DFT results

We ran PBE+D3(BJ) on a sheet of SnSiCS (two layers, parallel, Sn over S) (remark: doubtful) and found that its electron affinity is 3.51 eV.

When a two-dimensional crystal of Bi2SeTe2 is calculated with DFT-LDA (remark: doubtful), the electron affinity is 5.01 eV.

When a two-dimensional crystal of WS2 (two layers, parallel, S over S) is calculated with HSE, the electron affinity is 3.94 eV.

We ran r²SCAN on a two-dimensional crystal of MoSeTe (two layers, parallel, Te over Se) (remark: doubtful) and found that its electron affinity is 4.86 eV.

We ran PBE+D3(BJ) on a two-dimensional crystal of ordered GaSe0.5S0.5 (two layers, turned 180°, Se over S) (remark: doubtful) and found that its electron affinity is 4.29 eV.

When a sheet of MoTe2 (two layers, turned 180°, Te over Mo) is calculated with DFT-LDA, the electron affinity is 4.12 eV.

When a sheet of SnS2 (two layers, parallel, S over S) is calculated with r²SCAN, the electron affinity is 5.25 eV.

We ran PBE+D3 on a two-dimensional crystal of BiSbSeTe2 (remark: doubtful) and found that its electron affinity is 4.96 eV.

We ran revPBE+D3 on a sheet of SnSSe (two layers, parallel, Se over Se) (remark: doubtful) and found that its electron affinity is 5.80 eV.

We ran rev-vdW-DF2 on a two-dimensional crystal of MoS2 and found that its electron affinity is 4.34 eV.

We ran rev-vdW-DF2 on a two-dimensional crystal of PbCl2 (two layers, parallel, Cl over Cl) and found that its electron affinity is 4.54 eV.

We ran DFT-LDA on a sheet of ZrS2 (two layers, parallel, S over Zr) and found that its electron affinity is 5.69 eV.